Calculated properties

Within r2SCAN+rVV10, cubic Laves phase GdRh2 is found to have a cohesive energy of 6.05 eV/atom.

CeCu2Si2 in I4/mmm, #139 was studied in r²SCAN, where its cohesive energy equals 4.84 eV/atom.

indium monobromide in Cmcm, #63 was studied in r²SCAN, where its cohesive energy equals 2.63 eV/atom.

zinc selenite in Pbca, #61 was studied in r²SCAN, where its cohesive energy equals 3.68 eV/atom.